When Pt7Pd2 (P-31m) is calculated with EAM (force field), the volume per atom is 14.9 Å³/atom.
When Ba₈LaYO₁₀ (No. 75) is calculated with WC (remark: doubtful: it includes the strain energy of another functional's geometry), the heat of formation is -2.83 eV/atom.
When Na₂LiBa₃SbBi₂ (No. 38) is calculated with BEEF-vdW, the heat of formation is -0.81 eV/atom.
We ran DFT (PBEsol) on Pd2Si (P31m) and found that its cell length a is 6.451 Å and its lattice constant c is 3.465 Å.